According to r2SCAN+rVV10, P21/m MoTe2(001) on Pm-3m ScRh3(110) has a work of separation of 1.90 J/m², a shortest distance across of 2.50 Å and a contact potential of 0.137 eV.